Computed values

A 2D slab of niobium oxide diiodide (NbOI2) [C2] (2 layers thick) was studied in r2SCAN+D3(BJ), where its E_vac − E_VBM equals 5.50 eV. Within r2SCAN meta-GGA, SnSi2 (010) [Imm2] (12.3-Å-thick slab passivated with hydrogen) is found to have an E_vac − E_VBM of 4.60 eV. A 2D slab of AlIn3Se4 was studied in HSE06 hybrid DFT (remark: doubtful), where its E_vac − E_VBM equals 5.88 eV. Within r2SCAN meta-GGA, zircon-type lutetium orthovanadate (110) (10.0 Å thin film) is found to have an E_vac − E_VBM of 7.93 eV. The (110) surface plane of aluminum antimonide (AlSb) (6.6 Å thin film) was studied in SCAN, where its E_vac − E_VBM equals 5.13 eV. When it is measured, the ionisation energy is 5.22 eV (single crystal, (110) face, 2e+17 carriers per cm³, 300 K, p-type, photoemission threshold). The (110) surface of alpha-CsCl [Pm-3m] (17.2 Å film) was studied in PBE+D3(BJ), where its E_vac − E_VBM equals 5.42 eV. Experimentally, CsCl (Pm-3m) has an ionisation energy of 7.71 eV (photoelectric threshold). Within HSE06@PBE, NaLiY2Se4 (010) [C2/m] (6.1 Å thin film) is found to have an E_vac − E_VBM of 4.96 eV. Within PBEsol+D3(BJ), PbCa2F6 (10-10) [P-3m1] (10.3 Å thin film) is found to have an E_vac − E_VBM of 6.47 eV. Within HSE06 hybrid DFT, a 2D slab of GeSb2STe3 [R3m] (1L) (remark: doubtful) is found to have an E_vac − E_VBM of 4.68 eV. The (11-20) surface of Ga2AlAs3 [P3m1] (10.1 Å film) was studied in DFT (PBEsol), where its E_vac − E_VBM equals 5.09 eV. Within r2SCAN meta-GGA, the (100) surface plane of silver indium diselenide (AgInSe2) [P4/nmm] (7.9 Å thin film) is found to have an E_vac − E_VBM of 4.84 eV. A 2D slab of Sc2SeS2 was studied in DFT (PBE) (remark: doubtful), where its E_vac − E_VBM equals 6.58 eV. BaCdSbF (100) [P4/nmm] (9.3 Å thin film) was studied in PBE+D3(BJ), where its E_vac − E_VBM equals 3.15 eV. Within LDA+SOC, a 2D slab of TiAsI [P3m1] (1L) (remark: doubtful) is found to have an E_vac − E_VBM of 5.48 eV. A sheet of W2MoS6 [Cm] (2 layers) was studied in rev-vdW-DF2 (remark: doubtful), where its E_vac − E_VBM equals 5.63 eV. A 2D slab of MoWTe4 [C2/m] (4 layers thick) was studied in DFT-LDA, where its E_vac − E_VBM equals 4.98 eV.